First-principles data

r2SCAN gives a neutral Mg vacancy (V_Mg) in MgScNO [#123] (supercell size: 32 atoms) a mean outward relaxation of the nearest neighbours around the defect of 0.141 Å and a maximum host-atom displacement of 0.167 Å.
r2SCAN+rVV10 predicts that a Pt substitutional on Ni (Pt_Ni) (site 1 of 4) in Ti4Ni4Ge3Si5 [#6] (1 of 8 replaced) has a substitution energy of -0.5 eV.